DFT results

HSE06 (relaxed in HSE06) predicts that H_i in a-In-Ga-Zn-O (In:Ga:Zn = 1:3:2) (site-averaged value) (remark: a learned potential made the glass; not checked against measurements; some of its traps are shallow in r2SCAN, and may ionise in a larger cell) has an energy as a hydroxyl beside two trapped electrons less that as a hydride (charge -1) of -0.37 eV. DD-PBE0 gives interstitial H in amorphous In-Ga-Zn oxide (In:Ga:Zn = 2:2:1) (mean over sites) (remark: a learned potential made the glass; not checked against measurements; some of its traps are shallow in r2SCAN, and may ionise in a larger cell) an energy as a hydroxyl beside two trapped electrons less that as a hydride (charge -1) of -0.53 eV. DD-PBE0 predicts that amorphous indium zinc oxide (In:Zn = 2:1 in atomic ratio) with interstitial hydrogen (site-averaged value) (remark: a learned potential made the glass; not checked against measurements; some of its traps are shallow in r2SCAN, and may ionise in a larger cell) has an energy as a hydroxyl beside two trapped electrons less that as a hydride (charge -1) of -0.54 eV. HSE06 (relaxed in HSE06) gives H interstitial in low-density amorphous InGaZnO4 (5.53 g/cm³) (site-averaged value) (remark: a learned potential made the glass; not checked against measurements; some of its traps are shallow in r2SCAN, and may ionise in a larger cell) an energy as a hydroxyl beside two trapped electrons less that as a hydride (charge -1) of -0.50 eV. HSE06 (relaxed in HSE06) gives amorphous indium gallium oxide (In:Ga = 2:1 in atomic ratio) with interstitial hydrogen (site-averaged value) (remark: a learned potential made the glass; not checked against measurements; some of its traps are shallow in r2SCAN, and may ionise in a larger cell) an energy as a hydroxyl beside two trapped electrons less that as a hydride (charge -1) of -0.21 eV. DFT (r2SCAN) gives H at an interstitial site in a-Ga2O3 (site-averaged value) (remark: a learned potential made the glass; not checked against measurements; some of its traps are shallow in r2SCAN, and may ionise in a larger cell) an energy as a hydroxyl beside two trapped electrons less that as a hydride (charge -1) of -0.13 eV.